Calculated properties

[GFN1-xTB (tight binding)] In₂Al₄AsP₅ (No. 156): mean atomic volume = 23 Å³ per atom
[PBE] HfZrSi2 (P21/m): mean atomic volume = 17 Å³ per atom
[PET-OMAD-S (machine-learned potential)] TaRu₂Al (No. 123) (remark: without LO-TO splitting): top zone-centre optical mode = 366 cm-1
[PBE] Li₇Sn₂ (No. 65), In-for-Sn substitution (InSn) (next to 14 Li), 1 in 8: density of states within about 0.4 eV of the Fermi energy = 0.205 states/eV per atom
[PBEsol] titanium monosilicide, (100) film, about 11 Å thick, with Hf for the outermost Ti: work function Φ = 3.6 eV
[HSE06] Th₂CeO₆ (No. 71), (001) slab, 17.5 Å film: conduction band minimum below the vacuum level = 2.0 eV
[PBE+D3(BJ)] zinc-blende mercuric selenide, (110) slab, 8.9 Å film: ionisation energy = 5.4 eV [measured: HgSe (F-43m): ionisation energy 5.8 eV (photoelectric threshold)]
[r2SCAN] ordered Hf₀.₅Zr₀.₅GeO₄ (No. 82), Bi-for-Ge substitution (BiGe) (site 2 of 2), 1 in 4 (remark: doubtful: it includes the strain energy of another functional's geometry): substitution energy E_sub = 4.0 eV